* KAsO$_2$ (potassium metaarsenite) (No. 57), +2% (100) biaxial strain, out-of-plane dimension fixed: DFT-PBEsol mean distance to the nearest neighbour 1.995 Å, shortest distance from As to its first shell of neighbours 1.712 Å, longest distance from As to its first shell of neighbours 1.873 Å
* Ga$_2$NP (No. 156), ε = +1.5% along [11$\bar{2}$0], all other strain components zero: DFT-PBE mean distance to the nearest neighbour 2.103 Å, shortest distance from N to its first shell of neighbours 1.965 Å, longest distance from N to its first shell of neighbours 2.150 Å
* Mg3Hf2O7 (Cmc21), on the lattice of Mg3Ti2O7: DFT-PBEsol mean distance to the nearest neighbour 1.959 Å, mean distance from the Hf site to its 6 nearest neighbours 2.032 Å
* TiPtS$_2$Se$_2$ (No. 164), +3% (0001) biaxial strain, out-of-plane dimension fixed: rev-vdW-DF2 mean distance to the nearest neighbour 2.510 Å, shortest distance from S to its first shell of neighbours 2.499 Å, longest distance from S to its first shell of neighbours 2.499 Å
* As2Se3, sheet, on the lattice of As2S3: DFT-PBEsol mean distance to the nearest neighbour 2.396 Å, height between the outermost atoms 2.943 Å, mean distance from the Se site to its 2 nearest neighbours 2.427 Å
* SnSb$_2$S$_2$Te$_2$, free-standing 2D crystal, under an in-plane biaxial strain of +1%: DFT-PBEsol mean distance to the nearest neighbour 2.866 Å, height between the outermost atoms 9.910 Å, shortest distance from Te to its first shell of neighbours 2.915 Å, longest distance from Te to its first shell of neighbours 2.961 Å
* calcium silver arsenide CaAgAs (No. 189), +1.6% (0001) biaxial strain, out-of-plane dimension fixed: DFT-PBE mean distance to the nearest neighbour 2.884 Å, shortest distance from Ag to its first shell of neighbours 2.806 Å, longest distance from Ag to its first shell of neighbours 3.411 Å
* As4S3Te3, sheet: DFT-PBEsol mean distance to the nearest neighbour 2.574 Å, height between the outermost atoms 7.151 Å, lattice constant a 3.796 Å, lattice constant b 6.477 Å, mean distance from the As site to its 6 nearest neighbours 2.732 Å
* TlInNb$_2$S$_4$Se$_4$, free-standing 2D crystal: DFT-PBE mean distance to the nearest neighbour 2.500 Å, height between the outermost atoms 3.145 Å, lattice constant a 7.411 Å, lattice constant b 13.93 Å, mean distance from the Tl site to its 6 nearest neighbours 2.990 Å
* Zr3P2S3 (P-62m), -1.5% uniaxial strain along [0001], other dimensions held: DFT-PBEsol mean distance to the nearest neighbour 2.547 Å, shortest distance from Zr to its first shell of neighbours 2.472 Å, longest distance from Zr to its first shell of neighbours 2.773 Å
* hafnium tin nitride HfSn$_2$N$_4$ (No. 6), in the GeSn$_2$N$_4$ lattice: DFT-PBEsol mean distance to the nearest neighbour 2.009 Å, mean distance from the Hf site to its 4 nearest neighbours 2.012 Å
* TaSbO$_5$ (No. 10), +2.4% (001) biaxial strain, out-of-plane dimension fixed: DFT-PBEsol mean distance to the nearest neighbour 1.970 Å, shortest distance from Sb to its first shell of neighbours 1.951 Å, longest distance from Sb to its first shell of neighbours 2.102 Å
* Sn$_2$Cd$_3$Se$_4$Te (No. 107), in the Sn$_2$Ge$_3$Se$_4$Te lattice: DFT (LDA) mean distance to the nearest neighbour 2.810 Å, mean distance from the Cd site to its 6 nearest neighbours 2.873 Å
* VMoN2 (P4/mmm), on the lattice of TiMoN2: DFT-PBEsol mean distance to the nearest neighbour 2.122 Å, mean distance from the V site to its 6 nearest neighbours 2.125 Å
* SnAs (tin monoarsenide) (No. 225), in the SnP lattice: DFT-PBEsol mean distance to the nearest neighbour 2.757 Å, mean distance from the As site to its 6 nearest neighbours 2.757 Å
* intermetallic Fe$_2$CoPt (No. 63), +1.5% [010]/[100] shear strain: DFT-PBEsol mean distance to the nearest neighbour 2.425 Å, shortest distance from Pt to its first shell of neighbours 2.520 Å, longest distance from Pt to its first shell of neighbours 2.932 Å
* RbPb2I5 (I4/mcm), +2.25% biaxial strain in the (110) plane, other dimensions held: DFT-PBEsol mean distance to the nearest neighbour 3.245 Å, shortest distance from Pb to its first shell of neighbours 3.119 Å, longest distance from Pb to its first shell of neighbours 3.541 Å
* intermetallic CoCu$_2$ (No. 139), +3.6% [001]/[100] shear strain: DFT-PBEsol mean distance to the nearest neighbour 2.452 Å, shortest distance from Co to its first shell of neighbours 2.452 Å, longest distance from Co to its first shell of neighbours 2.544 Å
* rock-salt TiN (Fm-3m), +1.8% shear strain between [110] and [001]: DFT-PBE mean distance to the nearest neighbour 2.125 Å, shortest distance from N to its first shell of neighbours 2.125 Å, longest distance from N to its first shell of neighbours 2.125 Å
* titanium copper zinc silicide Ti$_2$CuZnSi$_4$ (No. 115), in the Hf$_2$CuZnSi$_4$ lattice: DFT-PBEsol mean distance to the nearest neighbour 2.588 Å, mean distance from the Ti site to its 12 nearest neighbours 2.820 Å
* Hg$_4$SSe$_2$Te (No. 8), in the Pb$_4$SSe$_2$Te lattice: DFT-PBEsol mean distance to the nearest neighbour 2.639 Å, mean distance from the Hg site to its 6 nearest neighbours 3.098 Å
* NaOH (caustic soda) (No. 57), +1.5% (010) biaxial strain, out-of-plane dimension fixed: DFT-PBEsol mean distance to the nearest neighbour 1.447 Å, shortest distance from H to its first shell of neighbours 0.988 Å, longest distance from H to its first shell of neighbours 0.988 Å
* WV$_3$Se$_6$Te$_2$ (No. 156), in the WMo$_3$Se$_6$Te$_2$ lattice: rev-vdW-DF2 mean distance to the nearest neighbour 2.537 Å, mean distance from the V site to its 6 nearest neighbours 2.557 Å
* ZnHgSeTe (P3m1), on the lattice of CdHgSeTe: DFT-PBEsol mean distance to the nearest neighbour 2.626 Å, mean distance from the Zn site to its 4 nearest neighbours 2.674 Å
* TaN (tantalum(III) nitride) (No. 225), in the ZrN lattice: DFT-PBE mean distance to the nearest neighbour 2.298 Å, mean distance from the Ta site to its 6 nearest neighbours 2.298 Å
* intermetallic TiZnGa$_2$ (No. 123), ε = +1.5% along [001], all other strain components zero: DFT-PBE mean distance to the nearest neighbour 2.799 Å, shortest distance from Ti to its first shell of neighbours 2.799 Å, longest distance from Ti to its first shell of neighbours 2.808 Å
* barium lanthanum iridium oxide Ba$_2$LaIrO$_6$ (No. 148), +2.4% (0001) biaxial strain, out-of-plane dimension fixed: DFT-PBE mean distance to the nearest neighbour 2.232 Å, shortest distance from O to its first shell of neighbours 2.009 Å, longest distance from O to its first shell of neighbours 2.009 Å
* Rb$_2$S$_3$ (dirubidium trisulfide) (No. 36), in the Cs$_2$S$_3$ lattice: DFT-PBEsol mean distance to the nearest neighbour 2.582 Å, mean distance from the Rb site to its first shell of neighbours 3.530 Å
* intermetallic MnFeNi$_2$ (No. 65), +2.4% (100) biaxial strain, out-of-plane dimension fixed: DFT-PBEsol mean distance to the nearest neighbour 2.471 Å, shortest distance from Mn to its first shell of neighbours 2.471 Å, longest distance from Mn to its first shell of neighbours 2.533 Å
* SnGe6SeTe6 (Cm), +4.5% uniaxial strain along [100], other dimensions held: DFT-PBE mean distance to the nearest neighbour 2.815 Å, shortest distance from Te to its first shell of neighbours 2.831 Å, longest distance from Te to its first shell of neighbours 3.495 Å
* In$_3$AsSb$_2$ (No. 139), -4.5% (001) biaxial strain, out-of-plane dimension fixed: DFT-PBE mean distance to the nearest neighbour 2.835 Å, shortest distance from In to its first shell of neighbours 2.784 Å, longest distance from In to its first shell of neighbours 3.150 Å
* Li2CoCl4 (Cmmm), +1.6% uniaxial strain along [100], other dimensions held: DFT-PBEsol mean distance to the nearest neighbour 2.437 Å